Relaxed structures from a DFT study of B at the Σ5 (001) twist grain boundary in fcc Ir

They can include metastable forms and reference structures, such as a clean host or a free molecule. Learned potentials proposed many of the starting structures, and made any amorphous part.

A bicrystal and its third vector (BIr140), relaxed in r2SCAN:
141
Lattice="6.0794 6.0794 -0.01 -6.0794 6.0794 0.0017 -1.2493 -2.4516 27.5006" pbc="T T T"
Ir 0.001 0.003 0.861
Ir 0.003 6.08 0.86
Ir -1.226 2.447 1.181
Ir 1.236 3.635 1.171
Ir -2.44 4.85 1.183
Ir 3.639 4.849 1.172
Ir -3.631 7.31 1.171
Ir 2.45 7.311 1.168
Ir -1.226 8.525 1.174
Ir 1.235 9.715 1.171
Ir 0.61 1.813 3.003
Ir -3.034 3.042 3.048
Ir 3.045 3.041 3.038
Ir -0.602 4.269 3.013
Ir -4.262 5.476 3.012
Ir 1.817 5.476 3.002
Ir -1.806 6.686 3.002
Ir 4.272 6.686 3.001
Ir 0.611 7.892 3.003
Ir -0.6 10.349 3.002
Ir 0.005 0.001 4.941
Ir -1.201 2.436 4.948
Ir 1.211 3.644 4.937
Ir 3.65 4.875 4.939
Ir 0.007 6.08 4.94
Ir -3.64 7.284 4.939
Ir 2.441 7.287 4.936
Ir -1.2 8.514 4.939
Ir 1.209 9.725 4.935
Ir -2.43 4.877 4.95
Ir 0.631 1.82 6.86
Ir -3.033 3.039 6.876
Ir 3.048 3.041 6.862
Ir -0.619 4.262 6.87
Ir -4.254 5.457 6.872
Ir 1.825 5.456 6.863
Ir -1.816 6.702 6.862
Ir 4.267 6.702 6.86
Ir 0.628 7.902 6.861
Ir -0.617 10.341 6.864
Ir 0.005 0.002 8.79
Ir -1.196 2.436 8.799
Ir 1.214 3.645 8.788
Ir -2.426 4.874 8.799
Ir 3.653 4.873 8.789
Ir 0.014 6.081 8.776
Ir -3.639 7.284 8.793
Ir 2.442 7.297 8.777
Ir -1.2 8.512 8.792
Ir 1.204 9.728 8.787
Ir -1.825 0.601 10.726
Ir 0.61 1.819 10.683
Ir -3.037 3.03 10.696
Ir 3.056 3.044 10.684
Ir -0.598 4.276 10.721
Ir -4.253 5.463 10.716
Ir 1.82 5.487 10.7
Ir -1.799 6.682 10.712
Ir 0.609 7.891 10.728
Ir -0.599 10.353 10.736
Ir -1.28 2.453 12.592
Ir -4.834 3.621 12.576
Ir 1.24 3.678 12.583
Ir -2.436 4.849 12.563
Ir 3.619 4.846 12.562
Ir -3.564 7.279 12.587
Ir 2.434 7.293 12.572
Ir -1.219 8.519 12.571
Ir -0.042 -0.135 12.913
Ir -0.006 6.062 12.907
B 0.649 1.809 13.352
Ir -3.08 3.002 14.622
Ir 3.033 3.032 14.635
Ir -5.533 4.219 14.942
Ir 4.207 5.448 14.948
Ir -1.868 5.455 14.934
Ir 1.762 6.646 14.924
Ir -0.646 7.851 14.934
Ir -0.675 1.787 14.989
Ir 0.54 4.248 14.952
Ir -4.314 6.64 14.953
Ir -0.061 -0.039 16.822
Ir -2.524 1.174 16.822
Ir 1.174 2.404 16.798
Ir -1.294 3.61 16.789
Ir -3.706 4.811 16.779
Ir 2.371 4.822 16.776
Ir -0.055 6.049 16.809
Ir -2.488 7.269 16.776
Ir 1.169 8.473 16.771
Ir -1.284 9.688 16.77
Ir -0.668 1.795 18.714
Ir -3.107 3 18.723
Ir 2.98 3.003 18.709
Ir -5.535 4.208 18.721
Ir 0.541 4.209 18.715
Ir -1.898 5.437 18.712
Ir 4.182 5.436 18.715
Ir -4.304 6.645 18.721
Ir 1.76 6.64 18.738
Ir -0.668 7.875 18.712
Ir -0.059 -0.045 20.646
Ir -2.487 1.187 20.649
Ir 1.147 2.384 20.639
Ir -1.282 3.617 20.643
Ir -3.709 4.827 20.641
Ir 2.369 4.823 20.642
Ir -0.061 6.034 20.646
Ir -2.486 7.27 20.641
Ir -1.279 9.698 20.635
Ir -4.935 2.386 20.652
Ir -1.882 -0.634 22.573
Ir -0.672 1.776 22.563
Ir -3.113 3.006 22.566
Ir 2.965 3.007 22.557
Ir -5.52 4.215 22.566
Ir 0.556 4.214 22.564
Ir -1.884 5.446 22.565
Ir 1.762 6.65 22.57
Ir -4.316 6.651 22.57
Ir -0.673 7.856 22.565
Ir -0.051 -0.036 24.504
Ir -2.508 1.18 24.51
Ir -4.924 2.386 24.511
Ir 1.155 2.387 24.5
Ir -1.281 3.609 24.468
Ir -3.709 4.838 24.505
Ir 2.372 4.838 24.5
Ir -0.051 6.043 24.504
Ir -2.508 7.259 24.504
Ir -1.279 9.688 24.46
Ir -1.875 -0.66 26.339
Ir -0.683 1.802 26.331
Ir -3.086 3.016 26.343
Ir 2.994 3.016 26.333
Ir -5.552 4.207 26.333
Ir 0.527 4.206 26.331
Ir -1.875 5.42 26.332
Ir -0.681 7.882 26.331
Ir -4.32 6.65 26.636
Ir 1.761 6.651 26.632
